HSE06 gives Cd4AsSe2I in I-4 a theoretical bandgap of 1.35 eV.
r2SCAN+D3(BJ) predicts that the (11-20) surface of Mg2PbS3 in P-3m1 (7.6 Å film) has a theoretical bandgap of 2.06 eV.